Computed values

According to PBE+D3(BJ), BiSb3Se2Te4 (space group Cm) (remark: doubtful: it includes the strain energy of another functional's geometry) has an E_f of -0.19 eV/atom. According to DFT (PBEsol), PdAl4 (space group Ccce) has an a of 5.408 Å, a lattice parameter b of 11.63 Å, a cell length c of 5.470 Å, a density of 4.137 g/cm3 and an average distance from each atom to its closest neighbor of 2.537 Å. According to PET-MAD-S 1.6 (machine-learned potential), ordered In0.625Ga0.125Al0.25P0.75Sb0.25 (space group Pm) has an E_f of -0.35 eV/atom. According to HSE06@PBE, Ta2O5 (tantalum pentoxide) (space group I4/mmm) (at 5 GPa) has a calculated bandgap of 3.57 eV. Experiment gives Ta2O5 (orthorhombic) at ambient pressure a band gap of 4.1 eV. At the PBEsol+D3(BJ) level, ZnSnO2 (space group I4mm) shows an average electron effective mass of 0.24 m_e. According to MACE-MPA-0 (machine-learned potential), cristobalite-like boron phosphate (-1.5% uniaxial strain along [110]) has a strain energy Es of 0.738 meV atom⁻¹ and a longitudinal stress in uniaxial tension (+) or compression (−) of -1.396 GPa. At the DFT (r2SCAN) level, W3Ta3PtAg (space group Pmmm) shows a compression modulus of 251 GPa. According to PBE+U, Mn2S3O9 (space group P6_3/m) has an atomic volume of 15.6 Å^3/atom. According to PET-OMat-S+D3(BJ) (machine-learned potential), LiInCl4 (space group R-3m) has a C11 of 36.52 GPa, a C12 of 36.90 GPa, a C13 of 28.32 GPa, a C33 of 36.82 GPa and a C44 of 21.65 GPa. At the WC level, ordered Cs0.5Li0.5Cl0.5Br0.5 (space group R3m) shows a C44 of 12.69 GPa. According to DFT (r2SCAN), TiMo3N4 (space group P-6m2) (remark: doubtful: it includes the strain energy of another functional's geometry) has an E_f of -0.83 eV/atom. According to DFT (r2SCAN), HfNbN2 (space group P-6m2) (+2% uniaxial strain along [11-20]) (remark: without LO-TO splitting) has a highest optical phonon frequency at Γ of 636 cm^-1. At the DFT (PBE) level, InTaO4 (indium tantalate) (space group P-4m2) (at 2 GPa) shows a calculated bandgap of 2.75 eV. According to DFT (PBE), HfZr3O8 (space group P-4m2) (+0.8% uniaxial strain along [110]) (remark: doubtful) has a hole eff. mass (directional harmonic avg.) of 1.627 m_e. At the HSE06@PBE level, Ga2AlAs3 (space group Imm2) (+2% biaxial strain in the (001) plane, other dimensions held) shows a calculated min. direct gap of 1.308 eV. According to DFT (PBEsol), PbPtCo2O4 (space group P2/m) has an atomic volume of 11.3 Å^3/atom.